r2SCAN+rVV10 predicts that F2 on the clean wurtzite ZnO(10-10) surface (coverage 0.75 per nm², reacted: split into 2 × F (on Zn), 1 F-F bond opened) (remark: the gap nearly closes, so it's sensitive to the cell and method) has a shortest bond from adsorbate F to surface Zn of 1.98 Å.

r2SCAN+rVV10//rev-vdW-DF2 predicts that CH3CCHC(CH3)O adsorbed on the Al-terminated NiAl(100) surface (remark: the same calculation in rev-vdW-DF2 missed its lab check) has a ΔE_f (vs. CH4(g), H2O(g), H2(g)) of 3.06 eV.